formula	system	theory	remark	result
a-TiO₂	reaction Ti-O + H2O → Ti-OH + H-O of one molecule with one Ti-O bond, averaged over 3 representative bonds	rev-vdW-DF2 on r²SCAN+rVV10 geometries	barely checked against measurements; a learned potential made the glass; probably about 0.2 eV too low, to judge by coupled cluster on molecules; the search is unsure in glasses with a metal; at some sites the attacked bond doesn't fully break; at some sites a higher saddle may lie on the way	transition-state energy relative to the gas-phase molecule and pristine glass 1.27 eV
amorphous Si₃N₄, surface groups: 4.3 NH₂/nm² + 4.3 NH/nm²	reaction [C5H7O2]* + Hf(NEtMe)4 → NEtMe* + [C5H7O2]Hf(NEtMe)3 (Hf(NEtMe)4 = tetrakis(ethylmethylamido)hafnium) at a full inhibitor layer of acetylacetone (enol) (bound by Hacac + NH2* → C5H7O2* + NH3; 3.4 per nm²), 1.16 nm² surface unit cell	ωB97M-V//r²SCAN+rVV10	not checked against measurements; from a constrained structure, not a true saddle; its edge-sharing tetrahedra may be unusually reactive; one patch of a glass that a learned potential made; other bonds change too; the slab has a lower form	ΔETS (vs. separated reactants) 5.10 eV; transition-state energy relative to the adsorbed state 6.06 eV
clean Ge(001)-(2×1) surface	reaction PH3(g) → PH2* + H* (dissociative adsorption; PH2 goes to the Ga atom and H to the Ge atom) at the two atoms of one dimer (bare Ge and bare Ga), surface cell area 2.56 nm²	rev-vdW-DF2//r²SCAN+rVV10	r2SCAN+rVV10 missed its lab check on barriers	relative energy of the transition state (zero = separated reactants) 0.32 eV; Ea,rev 1.14 eV
methyl-functionalized amorphous SiO₂ (model of SiOCH) with 2.8 Si-CH₃/nm² and 1.4 OH/nm²	reaction O-H* + Ru(acac)2(CO)2 → O-Ru(acac)(CO)2* + Hacac (Ru(acac)2(CO)2 = bis(acetylacetonato)dicarbonylruthenium) at a full inhibitor layer of (dimethylamino)trimethylsilane (bound by SiMe3(NMe2) + H* → SiC3H9* + C2H7N; 0.7 per nm²), 1.45 nm² surface unit cell	r²SCAN+rVV10	not checked against measurements; from a constrained structure, not a true saddle; one patch of a glass that a learned potential made; the slab may have a lower form; the top may be a constrained point on the way into the layer	ΔETS (vs. separated reactants) 1.24 eV; ΔETS = ETS(with inhibitor) − ETS(without inhibitor), best site on each surface 0.94 eV
amorphous HfO₂ with 6.7 OH/nm²	reaction [C4H9O3P]H* + Hf(NMe2)4 → [C4H9O3P]Hf(NMe2)3* + HNMe2 (Hf(NMe2)4 = tetrakis(dimethylamido)hafnium) at a full inhibitor layer of butylphosphonic acid (bound by BuPO3H2 + OH* → PC4H10O3* + H2O; 3.3 per nm²), less one molecule per cell,, 1.19 nm² surface unit cell	r²SCAN+rVV10	not checked against measurements; from a constrained structure, not a true saddle; one patch of a glass that a learned potential made; the top may be a constrained point on the way into the layer; the true top may be higher	ΔETS (vs. separated reactants) -0.53 eV; transition-state energy relative to the adsorbed state 0.49 eV
W(110) (clean surface)	reaction Hf(OtBu)4 → C16H35HfO4* + H* (by C-H scission; Hf(OtBu)4 = tetrakis(tert-butoxo)hafnium) at a full inhibitor layer of ethanol (bound by EtOH → C2H5O* + ½ H2; 6.7 per nm²), 1.48 nm² surface unit cell	r²SCAN+rVV10	not checked against measurements; an unconfirmed saddle	ΔETS (vs. separated reactants) 1.87 eV; transition-state energy relative to the adsorbed state 2.65 eV; ΔETS = ETS(with inhibitor) − ETS(without inhibitor), best site on each surface 4.78 eV
amorphous Al₂O₃ with 7.2 OH/nm²	reaction O-H* + MoCl5 → O-MoCl4* + HCl at a full inhibitor layer of butylsilane (bound by SiH3(nBu) + H* → SiC4H11* + H2; 2.7 per nm²), less one molecule per cell,, 1.11 nm² surface unit cell	HSE06-D3(BJ)//r²SCAN+rVV10	not checked against measurements; one patch of a glass that a learned potential made; the slab has a lower form	ΔETS (vs. separated reactants) -0.41 eV; transition-state energy relative to the adsorbed state 1.03 eV; ΔETS = ETS(with inhibitor) − ETS(without inhibitor), best site on each surface 1.03 eV; reaction energy before product desorption, relative to the separated reactants -0.95 eV; reaction energy between isolated reactants and isolated products -0.91 eV
Ru(0001) (clean surface)	reaction Hf(MeCp)2Me(OMe) → C14H19HfO* + H* (by C-H scission; Hf(MeCp)2Me(OMe) = methoxo(methyl)bis(methylcyclopentadienyl)hafnium) at a full inhibitor layer of 3-hexyne (bound by hexyne → C6H9* + ½ H2; 3.2 per nm²), 1.57 nm² surface unit cell	rev-vdW-DF2//r²SCAN+rVV10	not checked against measurements	ΔETS (vs. separated reactants) 1.58 eV; transition-state energy relative to the adsorbed state 2.22 eV; ΔETS = ETS(with inhibitor) − ETS(without inhibitor), best site on each surface 3.30 eV
organosilica glass (SiCOH) with Si:CH3 = 3:2 (model composition Si₂₇C₁₈O₄₅H₅₄)	reaction Si-CH3 + H2O → Si-OH + CH4 of one molecule with one Si-CH3 bond, lowest-lying among such bonds considered	r²SCAN+rVV10	barely checked against measurements; the glass is a bond-switching model; probably about 0.2 eV too low, to judge by coupled cluster on molecules	transition-state energy relative to the gas-phase molecule and pristine glass 1.52 eV
Mo(110) (clean surface)	reaction Mo(PhEt)2 → C16H19Mo* + H* (by C-H scission; Mo(PhEt)2 = bis(ethylbenzene)molybdenum) at a full inhibitor layer of ethanol (bound by EtOH → C2H5O* + ½ H2; 5.9 per nm²), 1.54 nm² surface unit cell	optB88-vdW//r²SCAN+rVV10	not checked against measurements; an unconfirmed saddle	ΔETS (vs. separated reactants) 0.73 eV; transition-state energy relative to the adsorbed state 1.38 eV; ΔETS = ETS(with inhibitor) − ETS(without inhibitor), best site on each surface 3.59 eV
Co(0001) (clean surface)	reaction Ru(tmm)(CO)3 → C7H5O3Ru* + H* (by C-H scission; Ru(tmm)(CO)3 = tricarbonyl(trimethylenemethane)ruthenium) at a full inhibitor layer of (dimethylamino)trimethylsilane (bound by SiMe3(NMe2) → SiC5H14N* + ½ H2; 2.0 per nm²), less one molecule per cell,, 1.47 nm² surface unit cell	optB88-vdW//r²SCAN+rVV10	not checked against measurements; an unconfirmed saddle	ΔETS (vs. separated reactants) -2.17 eV; transition-state energy relative to the adsorbed state 0.66 eV; ΔETS = ETS(with inhibitor) − ETS(without inhibitor), best site on each surface -0.20 eV
amorphous InGaZnO₄ with 6.9 OH/nm²	reaction [C4H9S]* + Ru(tmm)(CO)3 → [C4H9S]Ru(tmm)(CO)2* + CO (Ru(tmm)(CO)3 = tricarbonyl(trimethylenemethane)ruthenium) at a full inhibitor layer of butanethiol (bound by BuSH + OH* → C4H9S* + H2O; 5.2 per nm²), 1.16 nm² surface unit cell	HSE06-D3(BJ)//r²SCAN+rVV10	not checked against measurements; a higher saddle may lie on the way; from a constrained structure, not a true saddle; one patch of a glass that a learned potential made; the slab has a lower form	ΔETS (vs. separated reactants) 2.67 eV; transition-state energy relative to the adsorbed state 3.20 eV
wurtzite CoO(0001) with 5.7 bridging OH per nm² (a model of cobalt's native oxide)	reaction pyridine → C5H4N* + H* (by C-H scission), 1.40 nm² cell	optB88-vdW//r²SCAN+rVV10	r2SCAN+rVV10 missed its lab check on barriers; a lower path may exist; other bonds change too; this method nearly closes the oxide's gap	ΔETS (vs. separated reactants) -0.23 eV
clean (100)-oriented TiN surface	reaction Mo(cht)(CO)3 → C10H7MoO3* + H* (by C-H scission, on the surface's metal atoms; Mo(cht)(CO)3 = tricarbonyl(cycloheptatriene)molybdenum) at a full inhibitor layer of butanal (bound by butanal → C4H7O* + ½ H2; 5.6 per nm²), 1.78 nm² surface unit cell	rev-vdW-DF2//r²SCAN+rVV10	not checked against measurements; a higher saddle may lie on the way	ΔETS (vs. separated reactants) 3.62 eV; ΔETS = ETS(with inhibitor) − ETS(without inhibitor), best site on each surface 3.79 eV
clean C54-TiSi₂(001) surface	reaction Ru(tmm)(CO)3 → Ru(tmm)(CO)2* + CO* (Ru(tmm)(CO)3 = tricarbonyl(trimethylenemethane)ruthenium) at a full inhibitor layer of aniline (bound by aniline → C6H6N* + H*; 4.5 per nm²), 1.57 nm² surface unit cell	optB88-vdW//r²SCAN+rVV10	not checked against measurements; from a constrained structure, not a true saddle; the inhibitors move aside, over an unknown barrier; the slab has a lower form	ΔETS (vs. separated reactants) 4.38 eV; transition-state energy relative to the adsorbed state 4.90 eV; ΔETS = ETS(with inhibitor) − ETS(without inhibitor), best site on each surface 6.56 eV
a-Na₂Si₂O₅	reaction Si-O + H2O → Si-OH + H-O of one molecule with one Si-O bond, one typical scissile bond of 1.58 Å, first coordination shell of the attacked Si: 4 O, of the leaving O: 1 Si, 3 Na at 92°, 108° and 132° from the bond	r²SCAN+rVV10	barely checked against measurements; a learned potential made the glass; other bonds change too; probably about 0.2 eV too low, to judge by coupled cluster on molecules; the search is unsure in glasses with a metal; the attacked bond doesn't fully break	transition-state energy relative to the gas-phase molecule and pristine glass 0.97 eV